Crystal, Space group, Theory, Calculated band gap E_g [eV]
tetragonal Ag₆GeO₄(SO₄), I4₁/amd, DFT-HSE06, 0.78
hexagonal Rb₆Si₁₀O₂₃, P6̄2m, DFT-HSE06, 5.76